Computed values

1. ReP3 (Pnma): r2SCAN density 7.47 g/cm³, energy above competing phases 13 meV/atom, cohesive energy 4.84 eV/atom [experiment: ReP3 (phase not stated): density = 7.3 g/cm³ (pycnometer)]
2. ScTiCu4 (F-43m): r2SCAN density 6.76 g/cm³, cohesive energy 4.14 eV/atom, states at Fermi level 1.00 per eV per atom